Calculated properties

When SiHCl3 adsorbed on the Mo(110) surface is calculated with detailed balance with unit sticking on r2SCAN+rVV10//rev-vdW-DF2 (remark: the same calculation in rev-vdW-DF2 missed its lab check on binding energies; some starts fell apart, so it may be short-lived), the log10(kd/s⁻¹) for desorption at 200 °C is 8.9, the log10(kd/s⁻¹) for desorption at 300 °C is 10.1 and the log10(kd/s⁻¹) for desorption at 400 °C is 10.9. When AlHI2 on the Al/Ir-terminated (110) surface of IrAl is calculated with detailed balance with unit sticking on r2SCAN+rVV10//rev-vdW-DF2 (remark: the same calculation in rev-vdW-DF2 missed its lab check on binding energies; a bond is so stretched that an adsorbate may be little more than its pieces; some starts fell apart, so it may be short-lived), the log10(kd/s⁻¹) for desorption at 200 °C is -21.3, the log10(kd/s⁻¹) for desorption at 300 °C is -14.6 and the log10(kd/s⁻¹) for desorption at 400 °C is -10.0. When CH3NCH2 adsorbed on Ru/Si-terminated CsCl-type RuSi(110) is calculated with detailed balance with unit sticking on optB88-vdW//rev-vdW-DF2 (remark: the same calculation in rev-vdW-DF2 missed its lab check on binding energies), the log10(kd/s⁻¹) for desorption at 200 °C is 5.8, the log10(kd/s⁻¹) for desorption at 300 °C is 8.0 and the log10(kd/s⁻¹) for desorption at 400 °C is 9.4. We ran detailed balance with unit sticking on RPBE//rev-vdW-DF2 on CO adsorbed on Ru(0001) (remark: the same calculation in rev-vdW-DF2 missed its lab check on binding energies) and found that its log10(kd/s⁻¹) for desorption at 200 °C is -1.2, its log10(kd/s⁻¹) for desorption at 300 °C is 1.7 and its log10(kd/s⁻¹) for desorption at 400 °C is 3.7. When WOF adsorbed on W(110) is calculated with detailed balance with unit sticking on r2SCAN+rVV10//rev-vdW-DF2 (remark: the same calculation in rev-vdW-DF2 missed its lab check on binding energies), the log10(kd/s⁻¹) for desorption at 200 °C is -49.9, the log10(kd/s⁻¹) for desorption at 300 °C is -38.0 and the log10(kd/s⁻¹) for desorption at 400 °C is -29.7. When Rh(MeCp)(chd) adsorbed on Rh(111) (chd: 1,3-cyclohexadiene) is calculated with detailed balance with unit sticking on rev-vdW-DF2 (remark: this method missed its lab check on binding energies), the log10(kd/s⁻¹) for desorption at 200 °C is 3.0, the log10(kd/s⁻¹) for desorption at 300 °C is 5.4 and the log10(kd/s⁻¹) for desorption at 400 °C is 7.1. We ran detailed balance with unit sticking on rev-vdW-DF2 on C2H4 surface species on an Al3Ti(110) slab with aluminum termination (remark: this method missed its lab check on binding energies) and found that its log10(kd/s⁻¹) for desorption at 200 °C is 12.0, its log10(kd/s⁻¹) for desorption at 300 °C is 12.8 and its log10(kd/s⁻¹) for desorption at 400 °C is 13.4. When SiFI3* on Si-terminated t-MoSi2(112) is calculated with detailed balance with unit sticking on RPBE//rev-vdW-DF2 (remark: the same calculation in rev-vdW-DF2 missed its lab check on binding energies; an adsorbate has partly split), the log10(kd/s⁻¹) for desorption at 200 °C is 10.1, the log10(kd/s⁻¹) for desorption at 300 °C is 11.1 and the log10(kd/s⁻¹) for desorption at 400 °C is 11.7. We ran detailed balance with unit sticking on rev-vdW-DF2 on SiH3I adspecies on the Si termination of C54 TiSi2(111) (remark: this method missed its lab check on binding energies; a pose with a barely broken bond is lower; some starts fell apart, so it may be short-lived) and found that its log10(kd/s⁻¹) for desorption at 200 °C is 12.0, its log10(kd/s⁻¹) for desorption at 300 °C is 12.5 and its log10(kd/s⁻¹) for desorption at 400 °C is 12.8. When HMe-amd adsorbed on Al/Ni-terminated NiAl(110) (HMe-amd: N,N'-dimethylacetamidine) is calculated with detailed balance with unit sticking on optB88-vdW//rev-vdW-DF2 (remark: the same calculation in rev-vdW-DF2 missed its lab check on binding energies), the log10(kd/s⁻¹) for desorption at 200 °C is 6.1, the log10(kd/s⁻¹) for desorption at 300 °C is 8.5 and the log10(kd/s⁻¹) for desorption at 400 °C is 10.2. When CF3CHCHC(CF3)O/θ-CuAl2(001) (Al-terminated) is calculated with detailed balance with unit sticking on RPBE//rev-vdW-DF2 (remark: the same calculation in rev-vdW-DF2 missed its lab check on binding energies), the log10(kd/s⁻¹) for desorption at 200 °C is 0.8, the log10(kd/s⁻¹) for desorption at 300 °C is 4.1 and the log10(kd/s⁻¹) for desorption at 400 °C is 6.4. We ran detailed balance with unit sticking on optB88-vdW//rev-vdW-DF2 on SiCl3I adsorbed on Si-terminated CoSi2(111) (remark: the same calculation in rev-vdW-DF2 missed its lab check on binding energies) and found that its log10(kd/s⁻¹) for desorption at 200 °C is 10.9, its log10(kd/s⁻¹) for desorption at 300 °C is 11.8 and its log10(kd/s⁻¹) for desorption at 400 °C is 12.5. When SiCl2(CH3)2 adsorbed on Ir(111) is calculated with detailed balance with unit sticking on optB88-vdW//rev-vdW-DF2 (remark: the same calculation in rev-vdW-DF2 missed its lab check on binding energies), the log10(kd/s⁻¹) for desorption at 200 °C is 9.7, the log10(kd/s⁻¹) for desorption at 300 °C is 10.8 and the log10(kd/s⁻¹) for desorption at 400 °C is 11.5. We ran detailed balance with unit sticking on optB88-vdW//rev-vdW-DF2 on OCHCHCO adsorbed on Co(0001) (remark: the same calculation in rev-vdW-DF2 missed its lab check on binding energies) and found that its log10(kd/s⁻¹) for desorption at 200 °C is -1.9, its log10(kd/s⁻¹) for desorption at 300 °C is 1.7 and its log10(kd/s⁻¹) for desorption at 400 °C is 4.2. When TiI4 on the Si/Ti-terminated (0001) surface of Ti5Si3 is calculated with detailed balance with unit sticking on optB88-vdW//rev-vdW-DF2 (remark: the same calculation in rev-vdW-DF2 missed its lab check on binding energies; its magnetic state may differ from rev-vdW-DF2's; the program warned about an electronic state; some starts fell apart, so it may be short-lived), the log10(kd/s⁻¹) for desorption at 200 °C is -19.3, the log10(kd/s⁻¹) for desorption at 300 °C is -13.0 and the log10(kd/s⁻¹) for desorption at 400 °C is -8.5. We ran detailed balance with unit sticking on rev-vdW-DF2 on SiH3CH2CHCH2 on the Co/Si-terminated (100) surface of CoSi (remark: this method missed its lab check on binding energies; some starts fell apart, so it may be short-lived) and found that its log10(kd/s⁻¹) for desorption at 200 °C is -4.5, its log10(kd/s⁻¹) for desorption at 300 °C is -0.5 and its log10(kd/s⁻¹) for desorption at 400 °C is 2.3. We ran detailed balance with unit sticking on RPBE//rev-vdW-DF2 on SiH3I on Ni-terminated δ-Ni2Si(100), axes b < a < c (remark: the same calculation in rev-vdW-DF2 missed its lab check on binding energies) and found that its log10(kd/s⁻¹) for desorption at 200 °C is 2.2, its log10(kd/s⁻¹) for desorption at 300 °C is 4.7 and its log10(kd/s⁻¹) for desorption at 400 °C is 6.5. When NO adsorbed on Pt(111) is calculated with detailed balance with unit sticking on RPBE//rev-vdW-DF2 (remark: the same calculation in rev-vdW-DF2 missed its lab check on binding energies), the log10(kd/s⁻¹) for desorption at 200 °C is 2.9, the log10(kd/s⁻¹) for desorption at 300 °C is 5.3 and the log10(kd/s⁻¹) for desorption at 400 °C is 6.9. When Al(CH3O)(CH3)2 surface species on an Al3Ta(110) slab with aluminum termination is calculated with detailed balance with unit sticking on r2SCAN+rVV10//rev-vdW-DF2 (remark: the same calculation in rev-vdW-DF2 missed its lab check on binding energies), the log10(kd/s⁻¹) for desorption at 200 °C is -4.3, the log10(kd/s⁻¹) for desorption at 300 °C is -0.3 and the log10(kd/s⁻¹) for desorption at 400 °C is 2.5. When cyclo[CH(SiI3)CHCHCHCH] adsorbed on Ni/Si-terminated NiSi(010) (axes b < a < c) is calculated with detailed balance with unit sticking on rev-vdW-DF2 (remark: this method missed its lab check on binding energies), the log10(kd/s⁻¹) for desorption at 200 °C is -6.5, the log10(kd/s⁻¹) for desorption at 300 °C is -1.8 and the log10(kd/s⁻¹) for desorption at 400 °C is 1.4. We ran detailed balance with unit sticking on rev-vdW-DF2 on Al(CH3)2F adsorbed on Al-terminated γ-TiAl(110) (remark: this method missed its lab check on binding energies) and found that its log10(kd/s⁻¹) for desorption at 200 °C is 4.0, its log10(kd/s⁻¹) for desorption at 300 °C is 6.4 and its log10(kd/s⁻¹) for desorption at 400 °C is 8.1. When the Al[N(CH3)2]2Cl adsorbate on the Al-terminated RuAl(100) slab is calculated with detailed balance with unit sticking on rev-vdW-DF2 (remark: this method missed its lab check on binding energies), the log10(kd/s⁻¹) for desorption at 200 °C is -12.8, the log10(kd/s⁻¹) for desorption at 300 °C is -7.1 and the log10(kd/s⁻¹) for desorption at 400 °C is -3.1. We ran detailed balance with unit sticking on rev-vdW-DF2 on SiH3OCH3 surface species on a TaSi2(10-12) slab with silicon termination (remark: this method missed its lab check on binding energies) and found that its log10(kd/s⁻¹) for desorption at 200 °C is 5.1, its log10(kd/s⁻¹) for desorption at 300 °C is 7.2 and its log10(kd/s⁻¹) for desorption at 400 °C is 8.6. We ran detailed balance with unit sticking on r2SCAN+rVV10//rev-vdW-DF2 on Al(CH3)ClF on the Al/Rh-terminated (110) surface of RhAl (remark: the same calculation in rev-vdW-DF2 missed its lab check on binding energies; some starts fell apart, so it may be short-lived) and found that its log10(kd/s⁻¹) for desorption at 200 °C is -4.5, its log10(kd/s⁻¹) for desorption at 300 °C is -0.7 and its log10(kd/s⁻¹) for desorption at 400 °C is 1.9.